Simulation summary

Crystal & Space group & Case & Theory & Remark & Defect formation enthalpy ΔH_f [eV] \\
\hline
trigonal Sc2InN3 & P-3m1 & neutral vacant In site, 48-atom cell, chemical potentials of the pure elements & DFT-PBEsol & doubtful & 4.85 \\
cubic MnS2 & Pa-3 & neutral vacant S site, 24-atom supercell, Mn-rich conditions & MACE-MPA-0 (machine-learned potential) & - & 1.13 \\
rock-salt TiN & Fm-3m & neutral N vacancy, 32-atom cell, Ti-rich & DFT-PBEsol & - & -0.97 \\
trigonal WMoSeTe3 & P3m1 & neutral vacant Te site (site 3 of 3), 24-atom cell, chemical potentials of the pure elements & SevenNet-0 (machine-learned potential) & doubtful: it includes the strain energy of another functional's geometry & 1.71 \\
rhombohedral ordered Sc0.75In0.25N & R-3m & neutral vacant Sc site (site 1 of 2), 32-atom cell, chemical potentials of the pure elements & MACE-MPA-0+D3(BJ) (machine-learned potential) & - & 7.75 \\
K2PtCl6-type Rb2WCl6 & - & neutral vacant Rb site, 36-atom cell, chemical potentials of the pure elements & DFT-PBEsol & - & 2.76 \\
lautite (CuAsS) & Pnma & neutral As vacancy, 24-atom cell, from the pure elements & PET-MAD-S 1.6 (machine-learned potential) & - & 1.53 \\
orthorhombic TiHf2NbO8 & Pmmm & neutral antisite Ti on the Hf sublattice (site 1 of 2), 36-atom cell, chemical potentials of the pure elements & SevenNet-0 (machine-learned potential) & - & 1.19 \\
cubic MnPd2Li & Fm-3m & neutral vacant Pd site, 32-atom cell, chemical potentials of the pure elements & DFT-PBEsol & - & 1.83 \\
monoclinic GaAl5N6 & Cm & neutral Ga self-interstitial, 36-atom cell, chemical potentials of the pure elements & DFT-PBE & - & 9.51 \\
monoclinic ordered W0.5Mo0.5Si2 & P21/m & neutral vacant W site, 24-atom cell, chemical potentials of the pure elements & DFT (LDA) & doubtful: it includes the strain energy of another functional's geometry & 3.50 \\
hexagonal InGaSSe & P-6m2 & neutral Ga self-interstitial, 32-atom cell, chemical potentials of the pure elements & PET-OMat-S+D3(BJ) (machine-learned potential) & - & 0.94 \\
orthorhombic SiO2 & Pna21 & neutral vacant O site (site 1 of 2), 24-atom supercell, O-rich conditions & PBE+D3 & doubtful: it includes the strain energy of another functional's geometry & 5.10 \\
trigonal Ca6O4SeS & P-3m1 & neutral vacant Ca site (next to 3 O and 3 S), 36-atom cell, chemical potentials of the pure elements & SevenNet-l3i5 (machine-learned potential) & - & 4.93 \\
tetragonal ordered AlSb0.25As0.75 & P-42m & neutral vacant As site (site 1 of 2), (001) biaxial strain ε = +1.5%, 64-atom cell, relative to the pure elements & DFT-PBEsol & - & 3.74 \\
tetragonal LiFeP & P4/nmm & neutral antisite Fe on the Li sublattice, 24-atom cell, chemical potentials of the pure elements & DFT-PBEsol & - & 1.46 \\
monoclinic GeSi2N4 & Pm & neutral vacant N site (site 8 of 8), 28-atom cell, chemical potentials of the pure elements & DFT-PBEsol & doubtful & 5.49 \\
monoclinic Cd5HgS6 & Cm & neutral vacant Cd site (site 1 of 5), 24-atom cell, chemical potentials of the pure elements & PET-OMat-S+D3(BJ) (machine-learned potential) & - & 3.89 \\
trigonal GeSi3C3Sn & P3m1 & neutral vacant Si site (site 3 of 3), 32-atom cell, chemical potentials of the pure elements & PET-OMAD-S (machine-learned potential) & - & 5.13 \\
hexagonal TaW2Mo2N5 & P-6m2 & neutral vacant Mo site, 40-atom cell, chemical potentials of the pure elements & DFT-PBE & - & -0.71 \\
TaNbMo2Al12 & Pmmm & neutral Al-on-Mo antisite, 32-atom cell, from the pure elements & DFT-r2SCAN & - & 2.24 \\
triclinic In2Ga3AlSb6 & P1 & neutral vacant In site (site 2 of 2), 24-atom cell, chemical potentials of the pure elements & SevenNet-l3i5 (machine-learned potential) & - & 1.10 \\
tetragonal Ga2AlAs3 & I-4m2 & neutral interstitial Cu atom, (001) biaxial strain ε = +1%, 30-atom cell, relative to the pure elements & DFT-PBE & - & 1.72 \\
trigonal BaTaSbO6 & P312 & neutral vacant O site, 27-atom cell, chemical potentials of the pure elements & DFT-PBEsol & - & 3.48 \\
orthorhombic Zr2NbMoN4 & Pmm2 & neutral vacant Mo site, 32-atom cell, chemical potentials of the pure elements & DFT (LDA) & - & 0.80 \\
In2Ga5As7 & P1 & neutral In-on-As antisite (site 2 of 7), 28-atom cell, from the pure elements & MACE-MPA-0 (machine-learned potential) & - & 1.58 \\
tetragonal Ge2Si & I-4m2 & neutral interstitial Cu atom, 30-atom supercell, Si-rich conditions & PET-OMAD-S (machine-learned potential) & - & 1.43 \\
fluorite CaF2 & - & neutral vacant Ca site, 48-atom supercell, F-rich conditions & DFT (LDA) & - & 2.23 \\
AlIn3SbAs3 & R3m & neutral Sb-on-Al antisite, 32-atom cell, from the pure elements & DFT-PBE & doubtful: it includes the strain energy of another functional's geometry & 2.26 \\
Ta3SnS6 & P63/mcm & neutral Sn-on-S antisite, 40-atom cell, from the pure elements & DFT-PBEsol & - & 3.33 \\
cubic CoAl & P213 & neutral antisite Al on the Co sublattice, 32-atom supercell, Al-rich conditions & DFT-r2SCAN & doubtful: it includes the strain energy of another functional's geometry & -1.23 \\
rhombohedral PtHg2GaPb2 & R-3m & neutral antisite Pt on the Ga sublattice, 24-atom cell, chemical potentials of the pure elements & DFT-r2SCAN & doubtful: it includes the strain energy of another functional's geometry & -0.21 \\